Computed values

Within PBE, Si2GeC (space group P-4m2) is found to have an electronic DOS in a window of about ±0.4 eV centered on the Fermi energy of 0.192 states/eV per atom.
Within PBE, a neutral Si antisite on the Ge site (Si(Ge)) (next to 2 Pb and 2 Si) in PbSi₃Ge₄ (space group #115) (periodic cell with 32 atoms) is found to have an electronic DOS in a window of about ±0.4 eV centered on the Fermi energy of 0.105 states/eV per atom.